DFT results

formula  symmetry  system  theory  remark  result
CaPd2PSi  I4mm  -  HISS  -  calculated band gap 0.00 eV
YHBr2  P63/mmc, no. 194  -  LDA  -  calculated band gap 3.31 eV
Cu2ZnGa2Se5  Cm  -  HSE06  -  calculated Eg (direct) 1.032 eV
Co2ZnGe2  P-3m1, no. 164  -  vdW-DF-C09  -  near-Fermi-level density of states (DOS, window half-width ≈ 0.2 eV) 0.736 states/eV per atom
ScInAl2N4  R-3m, no. 166  -  PBEsol  doubtful: the k-mesh, or the interpolation on it, may be too coarse  isotropic average of the lattice thermal conductivity tensor at 300 K 11.24 W/(m·K); c-axis lattice thermal conductivity at 300 K 6.989 W/(m·K); isotopically pure lattice thermal conductivity κ_pure at 300 K, averaged over x, y and z 11.25 W/(m·K)
Cd2AgAlTe4  I-42m  -  LDA  -  hole eff. mass (directional harmonic avg.) 0.214 m₀
Nb4V2CuAu3  Amm2, no. 38  -  r2SCAN  -  near-Fermi-level density of states (DOS, window half-width ≈ 0.4 eV) 0.675 states/eV per atom; excess enthalpy over a mechanical mixture of I4/mmm Nb2VAu2 and I4/mmm Nb2VCu2 1.905 meV atom⁻¹
ScAlO3  Pmn21, no. 31  -  DD-PBE0  -  calculated Eg (direct) 6.940 eV
NaLi2H3I2ClBr3  P1, no. 1  -  PBEsol  -  average high-frequency dielectric constant 3.074; mean long-wavelength refractive index 1.753
YTiCu2  P4/mmm, no. 123  -  PBEsol  -  average volume per atom 16.8 Å³ per atom
Na2ThBr5Cl  Cm  -  rVV10  -  hole eff. mass (directional harmonic avg.) 1.233 m₀; G_VRH 6.33 GPa; Hill-averaged Young's modulus 16.40 GPa; Γ-point frequency of the computational cell's topmost phonon branch 244.4 1/cm; excess enthalpy over a mechanical mixture of P-31m Na2ThBr6 and P-31m Na2ThCl6 1.364 meV atom⁻¹; Poisson's ratio from the Hill-averaged bulk and shear moduli 0.296
DyY2Si6  R-3m, no. 166  -  PBEsol  -  near-Fermi-level density of states (DOS, window half-width ≈ 0.2 eV) 1.101 states/eV per atom; spin polarization P close to the Fermi level -49.66 %; largest atomic spin magnetic moment 4.624 μ_B
LaInC  P4/nmm  -  r2SCAN  doubtful  near-Fermi-level density of states (DOS, window half-width ≈ 0.2 eV) 0.535 states/eV per atom
Sc2TaNbO8  P2, no. 3  -  PBEsol  -  ΘD (elastic) 508.7 K
MgYCu2Si2  P-3m1, no. 164  -  PBEsol  -  ρ(300 K) 21.4 μΩ·cm
CsK4H5  C2/m  -1.5% biaxial strain in the (001) plane, other dimensions held  TASK  -  calculated band gap 5.37 eV
La2ZnGa  Pmm2, no. 25  -  PBEsol  -  Poisson's ratio from the Hill-averaged bulk and shear moduli 0.310; longitudinal sound speed in the polycrystalline material 3.140 km s⁻¹; isotropic aggregate VS 1.647 km s⁻¹; ΘD (elastic) 189.0 K
CsSrSb2As2  Pm, no. 6  -  r2SCAN  -  enthalpy of formation -0.63 eV/atom
BaZrCu  P4/nmm, no. 129  using the BaZrPt cell parameters  r2SCAN  -  calculated band gap 0.00 eV
Co2Ni2AsP  Imma, no. 74  -  r2SCAN  -  enthalpy of formation -0.31 eV/atom
La3In2  I4/mmm  -  r2SCAN+SOC  -  near-Fermi-level density of states (DOS, window half-width ≈ 0.2 eV) 1.245 states/eV per atom
ScPSe  I4/mmm  -  PET-OMat-S (machine-learned potential)  -  minimum optical phonon frequency ω_min at the Γ point (imaginary modes negative) -217.6 1/cm
In2C3N6  C2/m, no. 12  -  r2SCAN  -  minimum optical phonon frequency ω_min at the Γ point (imaginary modes negative) 73.73 1/cm; average high-frequency dielectric constant 4.916; mean long-wavelength refractive index 2.217
stannite-type Ag2ZnSnS4  -  -  HSE06  -  average volume per atom 23.2 Å³ per atom